Simulation summary

trigonal PtSn3Se4S4 in P-3m1, no. 164 was studied in HSE, where its calculated band-gap energy equals 0.9 eV.

monoclinic Ag4CdP12 in P21/c, no. 14 (start: r²SCAN) was studied in GW (G₀W₀@r²SCAN), where its calculated band-gap energy equals 1.2 eV.

Within HSE, Bi4MoTeO12 in P21 is found to have a calculated direct gap E_g^dir of 3.10 eV.

Within Boltzmann equation in r²SCAN+U, tetragonal Cu2ZnO4 in I41/amd, no. 141 (temperature: 300) is found to have a κ_l,avg at T = 300 K from r²SCAN+U of 24.2 W/mK, a r2SCAN+U BTE phonon thermal conductivity κ_ph in the direction of poorest heat conduction at 300 K of 7.14 W/mK, a lattice thermal conductivity anisotropy κ_max/κ_min at 300 K (r2SCAN+U, BTE) of 4.59, a mean relative phonon linewidth at 300 K (BTE, r2SCAN+U) of 1.19 % and a proportion of κ_lat due to intermode phonon tunnelling at 300 K (Boltzmann transport, r²SCAN+U) of 2.12 %.